First-principles data

The (001) face of HfAs in Cmcm, #63 (17.5 Å slab) was studied in hybrid DFT (HSE06), where its calculated band gap equals 0.0 eV.

RuAsSe in P21, #4 was studied in DFT (LDA) (remark: doubtful: it includes the strain energy of another functional's geometry), where its formation energy equals -0.5 eV per atom.

The neutral point defect Va(Cu) (site 3 of 5) in InCu10La in Pmmm, #47 (24-atom supercell) was studied in DFT (r2SCAN), where its mean outward shift of the defect site's first shell of neighbours equals -0.038 Å and its largest shift of a host atom equals 0.152 Å.

The point defect Zr(Sr) in Sn3PdSr in I4mm, #107 (1 out of 5) was studied in PET-OMat-S (machine-learned potential), where its substitution energy equals 2.5 eV.

Within DFT (r2SCAN), the (10-11) surface of RuRh4 in R-3m (6.9 Å film) is found to have a calculated band gap of 0.0 eV.

Within DFT (PBEsol), In substituting for Si in Ba3Ga2Si2 in C2/m (1 in 10) (remark: doubtful: it relaxed to a cell whose proportions differ from the given one's by over 8%) is found to have a substitution energy of 0.4 eV.

The (110) face of Mo3Ge2Si4 in I4/mmm, #139 (9.1 Å slab) was studied in hybrid DFT (HSE06) (remark: doubtful: it includes the strain energy of another functional's geometry), where its surface energy equals 2.3 J/m².

Within DFT (r2SCAN), Hf2SiGeO8 in I-4m2, #119 is found to have an electron effective mass of 0.59 electron masses.

Within r2SCAN+D3(BJ)-ATM+SOC, the (10-10) face of Al3IrTa2 in P63/mmc, #194 (8.9 Å slab) is found to have a work function of 4.0 eV.

V3ScB8 in P6/mmm, #191 was studied in HSEsol, where its density of states within about 0.4 eV of the Fermi level equals 0.244 states/eV per atom.

Within DFT (LDA), the (100) surface of BeZnS2 in Pna21 (15.5 Å film) (remark: doubtful: it includes the strain energy of another functional's geometry) is found to have a surface energy of 0.7 J/m².

The (0001) face of Sn4CuNi2 in R-3m, #166 (8.6 Å slab) was studied in DFT (PBEsol), where its density of states within about 0.2 eV of the Fermi level equals 0.665 states/eV per atom.

The (100) face of Ag3Zr2 in P4/nmm, #129 (7.0 Å slab) was studied in mBEEF, where its work function equals 3.6 eV.

The neutral point defect Va(Ga) (site 7 of 7) in Ga7P3AsSb3 in Cm, #8 (relative to the pure elements, supercell of 42 atoms) was studied in DFT (LDA) (remark: doubtful: it includes the strain energy of another functional's geometry), where its formation energy equals 2.6 eV.

The neutral point defect Ru(Ir) in Ir3RuO8 in R-3, #148 (relative to the pure elements, supercell of 24 atoms) was studied in DFT (PBEsol), where its formation energy equals -0.8 eV.

The (100) face of Ga2NbTa2 in P4/mbm, #127 (3.4 Å slab) was studied in DFT (PBEsol), where its work function equals 4.5 eV.

A neutral Ni vacancy (8-fold site) in Sc2Ni3Sn2 in R3m (28-atom cell, from the pure elements) was studied in hybrid DFT (HSE06) (remark: doubtful: it includes the strain energy of another functional's geometry), where its formation energy equals 1.1 eV.

The point defect Br(S) in ZnAuRbS2 in C2/m, #12 (1 out of 12) was studied in r2SCAN+D3(BJ)-ATM, where its net spin moment of the cell equals 1 μB and its largest spin moment on one atom equals 0.194 μB.

Within DD-RSH-CAM, the point defect Zn(Na) (site 1 of 2) in weberite-type GaNiNa2F7 (1 out of 8) (remark: not the ground state; doubtful: the moment doesn't fit the electron count, so bands are partly filled on this k-mesh) is found to have a calculated widest gap near the Fermi level of 8.342 eV, a calculated gap between filled and empty levels of 0.000 eV, a net spin moment of the cell of 7.5 μB and a largest spin moment on one atom of 1.882 μB.

Within DFT (r2SCAN), the neutral point defect Hf(Sc) in Hf2ScYP4 in P2/m, #10 (relative to the pure elements, supercell of 32 atoms) is found to have a formation energy of 0.9 eV.

PbMoHf2 in P4/mmm, #123 was studied in DFT (PBEsol), where its density of states within about 0.4 eV of the Fermi level equals 0.517 states/eV per atom.

Within MS-B86bl, Al8CoLa2 in P4/mmm, #123 is found to have a density of states within about 0.4 eV of the Fermi level of 0.344 states/eV per atom.

The (100) face of AuLiS2 in C2/m, #12 (16.8 Å slab) was studied in DFT (r2SCAN), where its ionization energy equals 6.2 eV.

The (110) face of XA-type GaCoMn2 (4.0 Å slab) was studied in hybrid DFT (HSE06), where its density of states within about 0.2 eV of the Fermi level equals 0.330 states/eV per atom, its spin polarisation near the Fermi level equals -9.47 % and its largest spin moment on one atom equals 4.244 μB.